DFT results

Task: estimate the MACE-MPA-0+D3(BJ) (machine-learned potential) result for Sr2Ta2O7 in Fd-3m.
Answer: frequency of the lowest Γ-point optical mode (negative values denote imaginary frequencies) 44.30 1/cm

Task: estimate the DFT-PBEsol result for BiSbSe4 in Cmmm.
Answer: mean atomic volume 30 Å³ per atom

Task: estimate the DFT-PBE result for Li2MnFeO4 in I-4m2 (-2% axial strain in the [110] direction).
Answer: average lateral strain 0.450 %

Task: estimate the DFT (LDA) result for rock-salt PbSe (-0.8% axial strain in the [110] direction).
Answer: frequency of the lowest Γ-point optical mode (negative values denote imaginary frequencies) 30.95 1/cm

Task: estimate the rev-vdW-DF2 result for TaVN2 in P-6.
Answer: mean atomic volume 10 Å³ per atom

Task: estimate the DFT (LDA) result for Sn2Ge2SeTe3 in Pm (remark: doubtful: it includes the strain energy of another functional's geometry).
Answer: ΔEf -0.2 eV atom⁻¹

Task: estimate the DFT-PBE result for cinnabar-type HgTe (+2% (0001) biaxial strain).
Answer: frequency of the lowest Γ-point optical mode (negative values denote imaginary frequencies) 17.93 1/cm

Q: What does DFT-PBE give for Mg2Pb4S5Se in P3m1?
A: The calculated density is 4.868 g/cm3, the average nearest-neighbour interatomic distance is 2.665 angstrom, the a is 4.259 angstrom, the c is 24.24 angstrom and the avg. NN distance at the Pb site (4 neighbors) is 2.875 angstrom.

Task: estimate the PBE+rVV10L result for TiTa2NbCo8 in R3m (remark: doubtful: it includes the strain energy of another functional's geometry).
Answer: ΔEf -0.2 eV atom⁻¹

Q: What does DFT (LDA) give for EuCd2As2 in P-3m1?
A: The maximum spin magnetic moment on a single atom is 6.761 Bohr magnetons.

Task: estimate the DFT-PBE result for TaNb2CO2 in Cm (constrained to the TaNb2CN2 lattice).
Answer: electronic density of states near the Fermi level (within about 0.2 eV) 0.510 states/eV per atom

Q: What does DFT-PBEsol give for antiperovskite MgCNi3?
A: The mean atomic volume is 11 Å³ per atom.